NH2/NH-terminated amorphous Si3N4 (4.3 NH2/nm², 4.3 NH/nm²), reaction [C5H7O2]* + Mo(C6H6)2 → [C5H7O2]Mo(C6H6)* + C6H6 at a full inhibitor layer of acetylacetone (enol) (bound by Hacac + NH2* → C5H7O2* + NH3; 3.4 per nm²), surface cell area 1.16 nm² / HSE06-D3(BJ)//r²SCAN+rVV10 (remark: not checked against measurements; from a constrained structure, not a true saddle; its edge-sharing tetrahedra may be unusually reactive; one patch of a glass that a learned potential made; the slab has a lower form; the top may be a constrained point on the way into the layer) / ΔE‡ (from the adsorbed state) 1.97 eV
amorphous SiO2 with 4.1 OH per nm², reaction [C6H5O3P]H* + Ru(EtCp)2 → [C6H5O3P]Ru(EtCp)* + EtCpH (Ru(EtCp)2 = bis(ethylcyclopentadienyl)ruthenium) at a full inhibitor layer of phenylphosphonic acid (bound by PhPO3H2 + OH* → PC6H6O3* + H2O; 3.4 per nm²), 1.45 nm² cell / optB88-vdW//r²SCAN+rVV10 (remark: not checked against measurements; one patch of a glass that a learned potential made; the slab has a lower form) / reaction energy from the separated reactants to the adsorbed products 0.07 eV / overall reaction energy, separated reactants to separated products 1.04 eV